hybrid DFT (HSE06) gives LuAgF4 [Cm] a theoretical energy gap of 4.46 eV.

hybrid DFT (HSE06) predicts that tetragonal perovskite cesium strontium chloride has a theoretical direct band gap of 6.67 eV.

DFT (r2SCAN) gives Ni2NaO4 [#10] a formation energy from the elements of -1.25 eV/atom.

DFT (r2SCAN) gives VCdF4 [#14] a V/N of 12.5 Å3/atom.

DFT-PBE gives CrBO3 [C2/c] a ρ_calc of 4.20 g cm⁻³, a decomposition energy ΔE_d (compound minus competing phases) of 73 meV per atom and a cohesive energy E_c of 6.05 eV/atom.

DFT-PBE predicts that OsNi4ReTa4 [#99] has a net magnetization of 0.00 μ_B/atom.

r2SCAN+U gives Mn(OH)F [Pmn21] a maximum altermagnetic splitting ΔE_max of 0.18 eV, an average altermagnetic spin splitting of 0.039 eV and an energy gain of the most stable altermagnetic configuration over the lowest non-altermagnetic one of 6.7 meV per magnetic atom.

DFT-PBE predicts that K3BP2 [R-3c] has a ρ_calc of 1.68 g cm⁻³, a decomposition energy ΔE_d (compound minus competing phases) of 9 meV per atom and a cohesive energy E_c of 3.04 eV/atom. Measurements on K3BP2 (monoclinic) find a density of 1.802 g/cm³ (single crystal, X-ray density).

DFT (r2SCAN) gives Ti5InC4 [R3m] a bulk modulus B_0 of 185 GPa.

hybrid DFT (HSE06) gives lithium strontium germanate [#121] a net magnetization of 0.00 μ_B/atom.

r2SCAN+rVV10 gives BiTh2 [#129] a ρ_calc of 11.65 g cm⁻³, a cohesive energy E_c of 5.56 eV/atom and a density of states at the Fermi level of 0.98 per eV per atom.

r2SCAN+rVV10 predicts that Ba2CaBi2 [Cmc21] has a ρ_calc of 5.61 g cm⁻³, a decomposition energy ΔE_d (compound minus competing phases) of 1 meV per atom and a cohesive energy E_c of 3.51 eV/atom.

DFT-PBE gives TiVRh4Ga2 [P4/mmm] a formation energy from the elements of -0.66 eV/atom.

DFT (r2SCAN) gives barium vanadium trisulfide [#194] a formation energy from the elements of -1.59 eV/atom.

r2SCAN+U predicts that CrNa2O3 [#15] (remark: the magnetic order is undecided) has a maximum atomic magnetic moment μ_max of 1.58 μ_B, a net magnetization of 0.00 T and an energy of the lowest non-ferromagnetic order relative to the ferromagnetic state of -0.4 meV per magnetic atom.

HSE06 with spin-orbit coupling predicts that Sr3SbBr3 [Pm-3m] has a HSE06 direct–fundamental gap difference including SOC of 0.00 eV and a HSE06 band gap reduction due to spin-orbit coupling of 0.17 eV.